DFT results

compound, symmetry, system, functional, remark, result
D03 Mn₃Si, -, "neutral Si monovacancy (V_{Si}), supercell of 32 atoms", DFT (r2SCAN), -, spin polarisation near the Fermi level 25.02 %; net spin moment of the cell 50.79 μB; largest spin moment on one atom 2.915 μB
V2Ni3, Cmcm, -, PBEsol+SOC, -, net magnetic moment 0.25 μB per atom
Sr₃Cu₂Ge₃, No. 63, -, hybrid DFT (HSE06), doubtful: it includes the strain energy of another functional's geometry, formation energy -0.45 eV per atom
CaRu₂Ga₃, No. 63, -, DFT (PBEsol), -, formation energy -0.38 eV per atom
PtSbAs(010) surface, No. 14, 9.4 Å thick, BEEF-vdW, doubtful: it includes the strain energy of another functional's geometry, surface energy 0.89 J/m²
CrMoPt₂Ni₁₂, No. 65, -, DFT (r2SCAN), -, net magnetic moment 0.57 μB per atom
Pt₂BiTe₃, No. 164, "Sb substitutional on Bi (Sb_{Bi}), 1-in-6 replacement", hybrid DFT (HSE06), -, substitution energy -0.10 eV
Zr₂TiN(11-20) surface, No. 194, 4.8 Å thick, DFT (r2SCAN), -, surface energy 2.02 J/m²
MoCo2Al, Fm-3m, "neutral Al-on-Co antisite, 32-atom cell", HISS, -, density of states within about 0.4 eV of the Fermi level 0.316 states/eV per atom; spin polarisation near the Fermi level 61.59 %; net spin moment of the cell 24.66 μB; largest spin moment on one atom 1.844 μB
Nb₃Fe₇CoAl, No. 156, -, PBEsol+DMFT, not the ground state, largest lasting moment of a d shell in the paramagnet 0.976 μB; largest instantaneous moment of a d shell 2.039 μB
ZrCu₇Al₅, No. 8, "neutral Zr-on-Al antisite (Zr_{Al}) (next to 5 Al, 8 Cu and 1 Zr), 26-atom supercell, elemental reference states", PET-OMat-S (machine-learned potential), -, formation energy 0.59 eV
PtNi₂Al₃(10-10) surface, No. 164, 10.8 Å thick, DFT (PBEsol), -, surface energy 1.95 J/m²
La6Li6BiSb7, R3, -, DFT (PBEsol), -, formation energy -0.89 eV per atom
LaYSn₂, No. 6, -, DFT (r2SCAN), -, volume 30.0 Å³ per atom
CdIn₂GeO₆, No. 146, "neutral Cd monovacancy (V_{Cd}), 40-atom supercell, elemental reference states", hybrid DFT (HSE06), doubtful: it includes the strain energy of another functional's geometry, formation energy 5.77 eV
Mg₂Pd₅Au₅, No. 12, -, hybrid DFT (HSE06), -, density of states within about 0.4 eV of the Fermi level 0.251 states/eV per atom